1. clean (010) face of beta-Ga₂O₃, etch step SOCl2(g) → Cl (on 2 Ga) + SOCl (on 1 Ga and 1 O) (SOCl2 breaking its S-Cl bond), supercell cross-section 1.37 nm²: r2SCAN+rVV10 (remark: the surface is metastable, as it has a lower form; charges from the smooth valence density) q_Bader(TS) summed over the atoms from the gas -0.15 e, total QTAIM charge of the gas-derived atoms with the reaction products adsorbed 0.05 e
2. bare wurtzite ZnO(10-10), etch step *ZnCl + HCl(g) → *ZnCl-Cl + H (on 1 O), where Cl is shared with Zn (HCl splitting its H-Cl bond; once the site has reacted with 1 HCl), 1.34 nm² cell: r2SCAN+rVV10 (remark: charges from the smooth valence density) total QTAIM charge of the gas-derived atoms with the reaction products adsorbed 0.03 e
3. clean a-Al₂O₃ surface, etch step CCl4(g) → CCl3 (near the surface, with no covalent bond to it) + Cl (on 1 Al), with the surface's Al-O formed, where the CCl3 is held as a cation (CCl4 breaking its C-Cl bond), supercell cross-section 1.11 nm²: r2SCAN+rVV10 (remark: one patch of a glass that a learned potential made; charges from the smooth valence density) q_Bader(TS) summed over the atoms from the gas -0.03 e, total QTAIM charge of the gas-derived atoms with the reaction products adsorbed -0.06 e
4. bare α-quartz SiO2(0001), closed by siloxane bridges, reaction SiH2(NEt2)2 → SiH2(NEt2)* + NEt2* (dissociative adsorption), 1.44 nm² cell: r2SCAN+rVV10 (remark: the saddle may be that of another motion; charges from the smooth valence density) total atomic charge from Bader analysis of the atoms that came from the gas, at the TS 0.17 e